At the HSE level, V_O near the nitrided SiO$_2$/polar-face 4H-SiC interface (4.3 Å into the amorphous SiO2 from interface 2, the C face, (000-1), of 4H-SiC against nitrided SiO2, at a site bonded to 2 Si) (remark: one site in one model; one charge is only metastable; this method missed its lab check; includes rebonding) shows a vertical (+1 → 0) level relative to the valence band maximum of 4H-SiC of 3.59 eV, an E(q = 0, geometry of q = +1) − E(q = 0, relaxed geometry) of 4.17 eV and a configuration coordinate displacement ΔQ for the +1/0 transition of 13.5 amu^½ Å.